Compound	Symmetry	Case	Theory	Remark	Result
SiI3CH3* → CH3* + SiI3* on the Si-terminated ZrSi2(021) surface (c < a < b)	-	-	RPBE//rev-vdW-DF2	the path may rise further; only an estimate, as no saddle converged; further bonds break past the saddle	transition-state energy relative to the gas-phase reactant 0.72 eV
the reaction CH3OH* → CH3O* + H* on Sc/Si-terminated ScSi(010) (axes c < a < b)	-	-	r²SCAN+rVV10//rev-vdW-DF2	the same calculation in rev-vdW-DF2 missed its lab check	ETS − EIS, with the adsorbed reactant as initial state 0.43 eV; transition-state energy relative to the gas-phase reactant -0.59 eV
alpha-quartz germania	-	point defect Be_Ge	DD-RSH-CAM	the carriers may be the host's own; a charge may not be stable	most positive thermodynamically stable charge state 4 e
wurtzite gallium nitride	P6_3mc	Li_i–Li_Ga pair, charge -1, atom: Li with 5 N at 1.90 to 2.38 Å, 1 Li at 1.92 Å and 4 Ga at 2.32 to 2.54 Å, part of the defect	DFT (r2SCAN)	-	ground-state Bader charge of Li 0.82 e
zinc-blende gallium phosphide	F-43m	H_i–S_P pair, charge 0, C3v symmetry, local vibrational mode: the 3rd highest of 3 found about its light atoms, 2-fold degenerate, in a phonon gap	DFT (r2SCAN)	its lab check passed, but had no case like this	harmonic vibrational frequency 300 cm^-1; harmonic frequency calculated in the 64-atom host supercell with one k-point 299 cm^-1; harmonic vibrational wavenumber after ³²S → ³⁴S isotopic substitution at the S atom of the defect 293 cm^-1
aqueous cleavage of the Si-C bond of SiF3-CH2F (a cluster model of a low-k film, as made or after a plasma) by acid hydrolysis with H3O⁺	-	3 extra explicit H2O, [etchant] = 1 M, associative pathway	DLPNO-CCSD(T)/CBS//B3LYP-D4 plus ωB97M-V/SMD solvation	this method missed its lab check; probably too high, as the hydronium must stay beside the bond	G(reactant complex) − G(separated reactants) at 25 °C 37.5 kJ mol⁻¹; relative Gibbs energy of intermediate 1 (adduct, 25 °C, separated reactants = 0) 48.8 kJ mol⁻¹; relative Gibbs energy of TS2 (2 H transfers, 25 °C, separated reactants = 0) 64.3 kJ mol⁻¹; free energy of intermediate 2 (an adduct) with respect to the isolated reactants at 25 °C 60.6 kJ mol⁻¹; Gibbs energy of the third transition state relative to the separated reactants (Si-O forms, Si-C breaks and H transfer, 25 °C) 184.7 kJ/mol; G(product complex) − G(separated reactants) at 25 °C -70.7 kJ mol⁻¹
tantalum trialuminide	I4/mmm	D022 structure, shear on the (001) plane in the [110] direction, remaining stresses relaxed to zero	DFT (r2SCAN)	past the first instability in r2SCAN	strain normal to the shear plane at 21% shear strain 3.9 %; strain normal to the shear plane at 24.5% shear strain 5.2 %; strain normal to the shear plane at 28% shear strain 6.4 %; strain normal to the shear plane at 31.5% shear strain 7.5 %; strain normal to the shear plane at 35% shear strain 8.6 %
Ga2O3 in the amorphous phase	-	Ga atom (bonded to 4 O; 2.44 Å from the defect) at interstitial H (charge +1; as a hydroxyl; nearest metals Ga at 2.4 Å, Ga at 2.5 Å, Ga at 2.8 Å, Ga at 3.0 Å and Ga at 3.1 Å)	HSE06 on r²SCAN geometries	such values missed their lab check; a learned potential made the glass; includes a lasting rearrangement of the glass	⁷¹Ga quadrupole coupling constant (C_Q) -13.5 MHz
a-In–Ga–Zn–O with cation ratio In:Ga:Zn = 1:1:2	-	O atom (neighbours Ga at 1.86 Å (which has 4 O), Zn at 1.92 Å (4 O), In at 2.16 Å (6 O); 2.36 Å from the defect) at interstitial H (charge -1; as H on metal; nearest metals Zn at 1.6 Å, Ga at 1.8 Å, Zn at 2.9 Å, Ga at 3.0 Å and Ga at 3.3 Å)	LAK ΔSCF on r²SCAN geometries	not checked against measurements; a learned potential made the glass; usually not the lowest form at this charge; includes a lasting rearrangement of the glass; without the cell's charged background, about 0.2 eV higher per unit of positive charge	ΔBE(O 1s) relative to the O mean in the defect-free film -1.04 eV
Ni2Al3	P-3m1	Nb diffusing by the vacancy mechanism, replacing nickel, with a nickel-site vacancy as its partner	DFT (r2SCAN)	-	Bader atomic charge of niobium in the transition-state configuration -0.32 e; magnetic moment of Nb at the transition state 0 Bohr magnetons; relaxation volume ΔV_rel at the transition state 13.3 Å^3; d_min(Nb-Al) at the TS 2.58 Å; d_min(Nb-Ni) at the TS 2.64 Å
Hf0.5Zr0.5O2:Sn (Pca2₁, Sn on 6.25% of cation sites)	-	+2% biaxially strained (111) film, disorder represented by a single Hf15Zr15Sn2O64 SQS, concerted polarization flip, polar and spacer layers exchanging roles	r²SCAN+rVV10	not checked against measurements; another path to the same state is lower	ferroelectric switching energy barrier 50.4 meV per formula unit
freestanding (110)-oriented rutile GeO2 (P42/mnm) film 6 cation layers thick	-	bare 2×1 supercell of 36 Å² with 2 La substituting for Ge and 1 O vacancy, dopants in cation layer 2 from the surface	LDA on r²SCAN+rVV10 geometries	the same calculation in r2SCAN+rVV10 missed its lab check	energy of segregation from the slab's innermost layers (negative when energetically favourable) 0.118 eV per La
amorphous InGaO_x (In/Ga = 1/5)	-	O atom (neighbours Ga at 1.88 Å (which has 5 O), Ga at 1.90 Å (5 O), Ga at 1.97 Å (4 O); 2.43 Å from the defect) at interstitial H (charge -1; as H on metal; nearest metals Ga at 1.6 Å, Ga at 1.7 Å, Ga at 2.7 Å, Ga at 3.1 Å and Ga at 3.1 Å)	r²SCAN ΔSCF	not checked against measurements; a learned potential made the glass; usually not the lowest form at this charge; without the cell's charged background, about 0.2 eV higher per unit of positive charge	ΔBE(O 1s) relative to the O mean in the defect-free film -0.01 eV
polar orthorhombic hafnia	Pca2_1	H_i–Mg_Hf pair, charge -1, C1 symmetry, atom: the defect's H, with 1 O and 1 Hf as neighbours	DFT (r2SCAN)	-	O–H–Hf bond angle 68 deg; H···O distance to the nearest acceptor that the O–H bond points toward 2.08 Å; D···A distance (O–H···O, nearest acceptor faced by the bond) 2.64 Å; O–H···O bond angle for the closest acceptor that O–H points towards 115 deg
nickel monoaluminide	Pm-3m	pure shear stress on the (110) plane in the [1-10] direction	RPBE	past the first instability in r2SCAN	shear stress based on instantaneous area at a shear strain γ of 49% 16.8 GPa; shear stress based on instantaneous area at a shear strain γ of 52.5% 17.5 GPa; shear stress based on instantaneous area at a shear strain γ of 56% 17.3 GPa; shear stress based on instantaneous area at a shear strain γ of 59.5% 16.4 GPa
the aqueous equilibrium [GaI(H2O)5]²⁺ + I⁻ ⇌ [GaI2(H2O)4]⁺ + H2O	-	-	LC-ωPBE-D3(BJ)/SMD//B3LYP-D4 with no outer waters	the same calculation in ωB97M-V/SMD missed its lab check; the method's mean absolute error on like measurements is 10.4 log units	binding constant expressed as log10 K at 25 °C 2.4
zinc-blende GaSb	F-43m	interstitial Mg, charge +2, no free-carrier scattering, 1e20 defects/cm³	PBEsol (partly with r²SCAN force constants) + T-matrix and Boltzmann transport	the same calculation in r2SCAN missed its lab check on dopants that give free carriers; the defect's scattering is probably a little low; the host's gap nearly or wholly closes in this functional	mean phonon-defect scattering rate at 0.5 THz (force-constant perturbation only) 0.0090 ns⁻¹; mean phonon-defect scattering rate at 1 THz (force-constant perturbation only) 0.47 ns⁻¹; mean phonon-defect scattering rate at 1.5 THz (force-constant perturbation only) 22 ns⁻¹; mean phonon-defect scattering rate at 2 THz (force-constant perturbation only) 41 ns⁻¹; mean phonon-defect scattering rate at 3 THz (force-constant perturbation only) 33 ns⁻¹
amorphous GaZnO_x (Ga/Zn = 1/1)	-	Zn atom (bonded to 4 O; 3.78 Å from the defect) at interstitial H (charge -1; as H on metal; nearest metals Zn at 1.6 Å, Zn at 1.8 Å, Ga at 3.1 Å, Ga at 3.2 Å and Zn at 3.3 Å)	DFT (r2SCAN)	not checked against measurements; a learned potential made the glass; usually not the lowest form at this charge; without the cell's charged background, about 0.2 eV higher per unit of positive charge; with the core hole its sign may differ	Zn 1s BE shift (initial state only) vs. mean Zn BE of the defect-free film -0.70 eV; initial-state Zn 1s core-level shift (CLS) from the same atom's binding energy in the pristine structure 0.05 eV
(101)-oriented alpha-cristobalite SiO2 with 4.9 Q3 Si-OH surface sites per nm²	-	band of the Si-O stretch of O bonded to Hf and Si (mixed with the Hf-O stretch of O bonded to Hf and Si; the higher in wavenumber of 2 such; one mode per cell) at the reacting site after the step Hf-O-H* + SiMe3(NMe2) → Hf-O-SiMe3* + HNMe2 (earlier: HfCl4 binds at O-H and loses Cl as HCl, then H2O replaces the grafted group's Cl with OH, releasing HCl (three times)), 1.6 nm² per periodic cell	rev-vdW-DF2	another conformer than in r2SCAN+rVV10; the product may have lower forms	average length of the bonds undergoing the stretching vibration 1.622 Å
amorphous GaZnO_x (Ga/Zn = 5/1)	-	O atom (bonded to 2 Ga and 1 Zn; 3.51 Å from the defect) at an O vacancy (charge +2; the missing O was bonded to 2 Ga and 1 Zn; nearest metals Ga at 1.8 Å, Zn at 2.4 Å, Ga at 2.5 Å, Ga at 3.2 Å and Ga at 3.5 Å)	HSE06 on r²SCAN geometries	such values missed their lab check; a learned potential made the glass	electric quadrupole coupling constant C_Q of the O-17 nucleus -5.97 MHz
one Ni adatom on the Ti(0001) surface biaxially compressed by 1.5%	-	-	RPBE	the same calculation in r2SCAN+rVV10 missed its lab check on metal adatoms	E_ads (vs. isolated atom, negative = bound) -4.409 eV
reaction Ti(CH3)2(NH3)Cp2* → Ti(CH3)(NH3)Cp2* + CH3* on N/Ti-terminated TiN(100)	-	-	optB88-vdW//rev-vdW-DF2	this method puts whole depositions too far uphill	reaction energy with each species adsorbed separately -0.27 eV
(2×1) reconstruction of clean Si(001)	-	band of the bend of SiH bonded to C and two Si (mixed with the antisymmetric Si-C stretch of C bonded to four Si; skeletal bend at C bonded to four Si; the lower in wavenumber of 2 such; one mode per cell) at the reacting site after the step SiH2Cl2(g) → SiHCl2* + H* (at the two atoms of one dimer (bare Si and bare C)), 2.4 nm² per periodic cell	rev-vdW-DF2	not checked against measurements; the product may have lower forms; less sure, as it couples to atoms that were held	IIR per cell (E ⊥ surface) 0.0 km/mol
Si2H6/CoSi2(111) (Si-terminated) with 2.7 Cp/nm² preadsorbed	-	slab cell with a surface area of 1.49 nm²	RPBE//rev-vdW-DF2	the same calculation in rev-vdW-DF2 missed its lab check on clean surfaces; the search may have missed a lower arrangement of the layer	adsorption energy E_ads (negative = bound) 0.25 eV